First-principles data

Within r2SCAN meta-GGA, Ni at the symmetric [1-100] tilt grain boundary with (11-23) boundary plane in hcp Ru (most stable site, solute coverage of 1 atom per 0.83 nm²) is found to have a shortest Ni-Ru distance from the solute of 2.43 Å, a Bader charge of the Ni solute of -0.01 e, a Hirshfeld magnetic moment of the Ni solute of 0.00 μB and a Voronoi volume of the Ni solute of 13.8 Å³.